{"formula": "CoNi4Si10", "sg": "R-3m, no. 166", "xc": "MACE-MPA-0 (machine-learned potential)", "E_form [eV per atom]": -0.39}
{"formula": "CuZn7O8", "sg": "Amm2, no. 38", "xc": "MACE-MPA-0 (machine-learned potential)", "E_form [eV per atom]": -1.43}
{"formula": "Li2Ni2TiO5", "sg": "C2, no. 5", "xc": "PBE+U", "E_form [eV per atom]": -2.27}
{"formula": "Li2IrReO6", "sg": "R-3, no. 148", "xc": "LDA", "remark": "doubtful: it includes the strain energy of another functional's geometry", "E_form [eV per atom]": -1.98}
{"formula": "Ni2SiGe", "sg": "Pmc21, no. 26", "xc": "SevenNet-0 (machine-learned potential)", "E_form [eV per atom]": -0.40}
{"formula": "tantalum(III) nitride (TaN)", "sg": "P-62m, no. 189", "xc": "rSCAN", "remark": "doubtful: it includes the strain energy of another functional's geometry", "E_form [eV per atom]": -1.39, "observed": "TaN (phase not stated): formation enthalpy = -252.3 kJ/mol (298 K)"}
{"formula": "MgIn2TiN4", "sg": "P-6m2", "xc": "LDA", "remark": "doubtful: it includes the strain energy of another functional's geometry", "E_form [eV per atom]": -0.67}
{"formula": "In4P3As", "sg": "R-3m", "xc": "SevenNet-0 (machine-learned potential)", "E_form [eV per atom]": -0.05}
{"formula": "NbOS", "sg": "Cmmm, no. 65", "xc": "GGA-PBE", "E_form [eV per atom]": -1.66}
{"formula": "Ti2MoN3", "sg": "I4/mmm, no. 139", "xc": "GGA-PBEsol", "E_form [eV per atom]": -1.42}
{"formula": "CaYGaO4", "sg": "I4mm, no. 107", "xc": "r²SCAN", "remark": "doubtful: it includes the strain energy of another functional's geometry", "E_form [eV per atom]": -2.97}
{"formula": "MgCdSSe", "sg": "R3m, no. 160", "xc": "GGA-PBEsol", "E_form [eV per atom]": -0.98}